formula; symmetry; system; method; result; experiment
Ba2BiO4(211); I4/mmm, No. 139; -; r2SCAN; surface energy 0.48 J/m²; -
ZrMo6S8; P-1, No. 2; -; r2SCAN; "shear modulus 46 GPa; Young modulus 118 GPa"; -
Gd2O3; C2/m; -; r2SCAN; ΔEf -3.69 eV/atom; Gd2O3 (Ia-3): formation enthalpy -1819.6 kJ/mol (298.15 K)
Zn2Ge5N8; Pmn21; temperature: 300; Boltzmann equation in the hybrid HSE06; "directionally averaged HSE06 κL at room temperature 62.4 W m⁻¹ K⁻¹; smallest eigenvalue of κ_lat (HSE06, phonon BTE, T = 300 K) 44.73 W m⁻¹ K⁻¹; lattice thermal conductivity anisotropy ratio κ_max/κ_min at room temperature (BTE, HSE06) 1.77; average fractional linewidth Γ/ω at room temperature from the HSE06 phonon BTE 0.40 %; proportion of lattice thermal conductivity due to interband phonon tunnelling at room temperature (Boltzmann transport, HSE06) 0.39 %"; -